According to r2SCAN, a (010)-cut slab of Ta-W compound TaW₃ (~9 Å slab cut parallel to {110} of the cubic parent structure, with Mo occupying the outermost Ta sites) has an E_vac − EF of 4.76 eV. At the HSE06 level, the (1 1 0) face of Nb-Ni-Sn compound NbNiSn (F4̄3m) (film 12.6 angstroms in thickness) shows an E_vac − EF of 4.56 eV. At the PBEsol level, a Br dopant on a S site in a sheet of Mo₂SSe₂Te (doped with 16.7% bromine) (remark: doubtful) shows an E_vac − EF of 3.59 eV. At the rev-vdW-DF2 level, a two-dimensional structure of HfSnS₂Te₂ (P2/m) (2-layer) (remark: doubtful) shows an E_vac − EF of 5.57 eV. At the PBEsol level, a neutral Al-site vacancy in a sheet of AlGeTe₃ (supercell of 40 atoms) (remark: doubtful) shows an E_vac − EF of 5.28 eV. According to rVV10, a two-dimensional structure of TaSn₃S₄Se₄ (Pm) (2-layer) (remark: doubtful) has an E_vac − EF of 5.67 eV. At the LDA level, the (112̄0) face of lead manganese oxide PbMn₂O₆ (P3̄1m) (film 9.8 angstroms in thickness) (remark: not the ground state) shows an E_vac − EF of 6.18 eV. At the HSE06 level, the (112̄0) face of palladium nickel silicide PdNi₂Si₄ (R3̄m) (film 9.1 angstroms in thickness) shows an E_vac − EF of 4.74 eV. According to WC, the (112̄0) face of Co-Ni-Cu compound Co₄NiCu₂ (R3m) (film 6.1 angstroms in thickness) has an E_vac − EF of 4.30 eV. According to PBEsol, the (1 0 1) face of hafnium copper phosphide Hf₄CuP (P4/mcc) (film 4.0 angstroms in thickness) has an E_vac − EF of 3.75 eV. At the rMS-RPBEl level, the (0001) face of Sc-Pd-Sn compound Sc₂Pd₂Sn (R3̄m) (film 9.8 angstroms in thickness) shows an E_vac − EF of 2.77 eV. At the r2SCAN level, the (100) surface of TiCoAl (Cmcm) (7.7 Å film) shows an E_vac − EF of 4.07 eV. At the mBEEF level, a (100) film of ZrAgAl (about 11 Å thick) shows an E_vac − EF of 3.79 eV. According to HSE06, the (1 0 1) face of Mg-Sn compound Mg₂Sn₅ (P4/mbm) (film 7.7 angstroms in thickness) has an E_vac − EF of 3.93 eV. According to EV93, the (11-20) surface of Sc2In2S (R-3m) (3.5 Å film) has an E_vac − EF of 3.27 eV. At the PBEsol level, the (0001) face of tin germanide SnGe (P6₃/mmc) (21.2 Å slab, dangling bonds saturated with H) (remark: doubtful) shows an E_vac − EF of 4.40 eV. At the rev-vdW-DF2 level, a two-dimensional structure of GeSeTe (P3m1) (2-layer) (remark: doubtful) shows an E_vac − EF of 5.31 eV. According to vdW-DF, the (1 1 0) face of Mg-Sc-Zn compound Mg₂ScZn (P4mm) (film 17.8 angstroms in thickness) has an E_vac − EF of 2.93 eV. According to rVV10, a two-dimensional structure of hafnium tantalum selenide Hf₂TaSe₆ (R3̄) (4-layer) has an E_vac − EF of 5.07 eV. According to r2SCAN, the (1 0 0) face of Pd-Zn-Al compound Pd₂Zn₃Al₂ (C2/m) (film 8.7 angstroms in thickness) has an E_vac − EF of 4.55 eV. According to r2SCAN, the (100) surface of CoTi2Ge2 (P4/mbm) (12.1 Å film) has an E_vac − EF of 4.00 eV. According to r2SCAN, a Ga dopant on a Ti site in a sheet of HfTiSSe₃ (1 in every 6 substituted) has an E_vac − EF of 6.14 eV. According to HSE06, the (112̄0) face of barium palladium arsenide BaPdAs (P6̄m2) (film 4.3 angstroms in thickness) has an E_vac − EF of 3.69 eV. According to r2SCAN, the (0 1 0) face of Sr-Ir-Ga compound Sr₃Ir₂Ga₄ (C2/m) (film 4.5 angstroms in thickness) has an E_vac − EF of 2.81 eV.